First-principles data

With optB86b-vdW on r²SCAN geometries, we obtain for Ag diffusing interstitially in hexagonal NbN (space group P-6m2) (remark: not checked against measurements; a lower, disordered structure isn't counted) a migration barrier (within the (001) plane) of 1.45 eV, a migration barrier (in all three dimensions) of 2.12 eV and a solution energy at the highest saddle (against bulk Ag) of 14.69 eV.

Calculations on S diffusing interstitially in monoclinic ZrO2 (path: the lowest for long-range travel within one plane, charge +2) with r2SCAN meta-GGA (remark: not checked against measurements) yield a migration barrier of 2.43 eV.

With r2SCAN meta-GGA, we obtain for vacancy-mediated Os diffusion in cubic AlRu (space group Pm-3m) (replacing aluminum, with an aluminum-site vacancy as its partner) (remark: not checked against measurements; an upper bound; a lower path may be missing; activation energies built on it missed their lab check) a migration barrier (in all three dimensions) of 4.37 eV and a top of the highest hop in which the guest moves (above the lowest guest-vacancy pair) of 2.34 eV.

Calculations on Rh migration by the vacancy mechanism in Ti2N (space group P42/mnm) (on Ti's site, paired with a vacancy of Ti) with PBEsol on r²SCAN geometries (remark: not checked against measurements; activation energies built on it missed their lab check) yield a migration barrier (in all three dimensions) of 2.30 eV and a top of the highest hop in which the guest moves (above the lowest guest-vacancy pair) of 2.21 eV.

Calculations on Mg diffusing interstitially in tetragonal IrO2 (space group P42/mnm) with RPBE on r²SCAN geometries (remark: not checked against measurements; a structure wasn't relaxed in its final electronic state; too small to resolve in some methods) yield a migration barrier (along [001]) of 0.02 eV and a migration barrier (in all three dimensions) of 1.90 eV.

Calculations on diffusion of the pair of substitutional C and a vacancy on Si sites in bulk fluorite NiSi2 with DFT (PBEsol) (remark: not checked against measurements; the defect's lowest form includes an antisite, and might come apart) yield a migration barrier of 1.44 eV.

Calculations on Zn migration by the vacancy mechanism in OsAl (space group Pm-3m) (on Al's site, paired with a vacancy of Al) with optB86b-vdW on r²SCAN geometries (remark: not checked against measurements; an upper bound; activation energies built on it missed their lab check) yield a migration barrier (in all three dimensions) of 3.64 eV and a top of the highest hop in which the guest moves (above the lowest guest-vacancy pair) of 2.12 eV.

With RPBE on r²SCAN geometries, we obtain for Li migration by the vacancy mechanism in NbC (space group Fm-3m) (on Nb's site, paired with a vacancy of Nb) (remark: not checked against measurements; the ideal crystal is unstable in this method; activation energies built on it missed their lab check) a migration barrier (in all three dimensions) of 4.19 eV and a top of the highest hop in which the guest moves (above the lowest guest-vacancy pair) of 1.74 eV.

Calculations on Li diffusing interstitially in cubic TiC (space group Fm-3m) with optB86b-vdW on r²SCAN geometries (remark: not checked against measurements) yield a migration barrier (in all three dimensions) of 1.53 eV and a solution energy at the highest saddle (against bulk Li) of 5.33 eV.

Calculations on diffusion of the pair of substitutional Cu and a vacancy on Ni sites along the Σ5 (310)[001] symmetric tilt grain boundary in CsCl-type NiAl with r2SCAN meta-GGA (remark: not checked against measurements; a lower path may exist) yield a migration barrier (along [001]) of 1.37 eV, a migration barrier (along [1-30]) of 3.02 eV, a migration barrier in the easiest direction minus the bulk's of -1.45 eV and a migration barrier in the easiest direction minus the bulk's, plus the segregation energy of -1.87 eV.

Calculations on W diffusing interstitially in orthorhombic Ni2Si (space group Pnma) (lattice constants ordered as b < a < c) with optB86b-vdW on r²SCAN geometries (remark: not checked against measurements; the whole cell distorts, so it may depend on the cell's size) yield a migration barrier (along [010]) of 1.83 eV, a migration barrier (in all three dimensions) of 2.20 eV and a solution energy at the highest saddle (against bulk W) of 5.95 eV.

With RPBE, we obtain for diffusion of the pair of substitutional Cl and a vacancy on Si sites in bulk MnP-type NiSi (remark: not checked against measurements) a migration barrier of 1.27 eV.

With PBEsol on r²SCAN geometries, we obtain for Nb migration by the vacancy mechanism in Ta2C (space group P-3m1) (on Ta's site, paired with a vacancy of Ta) (remark: not checked against measurements; activation energies built on it missed their lab check) a migration barrier (within the (001) plane) of 3.18 eV, a upper bound on the migration barrier (in all three dimensions) of 5.81 eV and a top of the highest hop in which the guest moves (above the lowest guest-vacancy pair) of 2.73 eV.

With r2SCAN meta-GGA, we obtain for vacancy-mediated Ca diffusion in orthorhombic ZrSi2 (space group Cmcm) (substitutional on the Si site, bound to V_Si, lattice parameters c < a < b) (remark: not checked against measurements; activation energies built on it missed their lab check) a migration barrier (along [100]) of 1.75 eV, a upper bound on the migration barrier (within the (010) plane) of 1.81 eV, a upper bound on the migration barrier (in all three dimensions) of 2.79 eV and a top of the highest hop in which the guest moves (above the lowest guest-vacancy pair) of 1.75 eV.

Calculations on Mg diffusing interstitially in cubic ZrN (space group Fm-3m) with RPBE on r²SCAN geometries (remark: not checked against measurements) yield a migration barrier (in all three dimensions) of 1.67 eV and a solution energy at the highest saddle (against bulk Mg) of 10.08 eV.

Calculations on Cr migration by the vacancy mechanism in TiSi2 (space group Cmcm) (on Ti's site, paired with a vacancy of Ti, axes a < c < b) with PBEsol on r²SCAN geometries (remark: not checked against measurements; an upper bound; activation energies built on it missed their lab check) yield a migration barrier (along [001]) of 4.67 eV, a upper bound on the migration barrier (within the (010) plane) of 5.41 eV, a upper bound on the migration barrier (in all three dimensions) of 6.59 eV and a top of the highest hop in which the guest moves (above the lowest guest-vacancy pair) of 3.48 eV.

With r2SCAN meta-GGA, we obtain for Fe diffusing interstitially in tetragonal MoSi2 (space group I4/mmm) (remark: not checked against measurements) a migration barrier (within the (001) plane) of 2.70 eV and a migration barrier (in all three dimensions) of 2.91 eV.

With optB86b-vdW on r²SCAN geometries, we obtain for Pt diffusing interstitially in orthorhombic Mo2C (space group Pbcn) (a < c < b) (remark: not checked against measurements; a lower, disordered structure isn't counted) a migration barrier (along [001]) of 0.85 eV, a migration barrier (in all three dimensions) of 1.82 eV and a solution energy at the highest saddle (against bulk Pt) of 6.21 eV.

With r2SCAN meta-GGA, we obtain for vacancy-mediated Co diffusion in cubic ZrC (space group Fm-3m) (replacing zirconium, with a zirconium-site vacancy as its partner) (remark: not checked against measurements; a lower path may be missing; activation energies built on it missed their lab check) a migration barrier (in all three dimensions) of 4.46 eV and a top of the highest hop in which the guest moves (above the lowest guest-vacancy pair) of 4.46 eV.

Calculations on Fe diffusing interstitially in orthorhombic RhSi (space group Pnma) (lattice constants ordered as b < a < c) with RPBE on r²SCAN geometries (remark: not checked against measurements) yield a migration barrier (along [010]) of 1.40 eV, a migration barrier (within the (100) plane) of 1.75 eV, a migration barrier (in all three dimensions) of 1.96 eV and a solution energy at the highest saddle (against bulk Fe) of 3.40 eV.

With optB86b-vdW on r²SCAN geometries, we obtain for Sn diffusing interstitially in trigonal V2N (space group P-31m) (remark: not checked against measurements) a migration barrier (within the (001) plane) of 2.28 eV, a upper bound on the migration barrier (in all three dimensions) of 3.19 eV and a solution energy at the highest saddle (against bulk Sn) of 9.40 eV.

With optB86b-vdW on r²SCAN geometries, we obtain for vacancy-mediated Fe diffusion in cubic TiRu (space group Pm-3m) (replacing ruthenium, with a ruthenium-site vacancy as its partner) (remark: not checked against measurements; an upper bound; activation energies built on it missed their lab check) a migration barrier (in all three dimensions) of 4.09 eV and a top of the highest hop in which the guest moves (above the lowest guest-vacancy pair) of 3.43 eV.

With RPBE on r²SCAN geometries, we obtain for vacancy-mediated Pt diffusion in hexagonal VN (space group P-6m2) (replacing vanadium, with a vanadium-site vacancy as its partner) (remark: not checked against measurements; a structure wasn't relaxed in its final electronic state; activation energies built on it missed their lab check) a migration barrier (within the (001) plane) of 2.99 eV, a upper bound on the migration barrier (in all three dimensions) of 2.99 eV and a top of the highest hop in which the guest moves (above the lowest guest-vacancy pair) of 2.77 eV.

Calculations on vacancy-mediated La diffusion in cubic Cu (space group Fm-3m) (replacing copper, with a copper-site vacancy as its partner) with RPBE on r²SCAN geometries (remark: not checked against measurements) yield a migration barrier (in all three dimensions) of 1.08 eV, a top of the highest hop in which the guest moves (above the lowest guest-vacancy pair) of 1.08 eV and a solute-vacancy binding energy (positive if they attract) of 1.11 eV.